{"formula": "MgZn2O3", "sg": "P3m1, #156", "case": "neutral Mg vacancy (site 2 of 2), 36-atom supercell, elemental reference states", "xc": "PBEsol", "formation energy E_f [eV]": 8.49}
{"formula": "Ba2ZrSnO6", "sg": "P4/mmm", "case": "neutral Ba interstitial, 30-atom cell, from the pure elements", "xc": "LDA", "remark": "doubtful: it includes the strain energy of another functional's geometry", "formation energy E_f [eV]": 8.81}
{"formula": "MgZnO2", "sg": "R3m", "case": "neutral O vacancy (next to 3 Mg and 1 Zn), 28-atom cell, from the pure elements", "xc": "PBEsol", "formation energy E_f [eV]": 5.32}
{"formula": "ordered GaSb0.25As0.75", "sg": "P-43m, #215", "case": "neutral As-on-Sb antisite, 32-atom supercell, elemental reference states", "xc": "PBEsol", "remark": "doubtful: it includes the strain energy of another functional's geometry", "formation energy E_f [eV]": -0.45}